* H/Si(100)-(2×1) (two H per dimer, one on each atom), one impact of a neutral 25 eV He atom, incidence normal to the surface, impact site 0.1 Å from the uppermost Si atom, passing 0.58 Å from H sitting 1.4 Å above the top and 0.10 Å from Si sitting at the top, target at 0 K, taken at the strongest force on the projectile: RPBE on r2SCAN geometries (remark: not checked against measurements; one trajectory, not a mean) potential energy relative to the slab at rest and the projectile at infinity 12.86 eV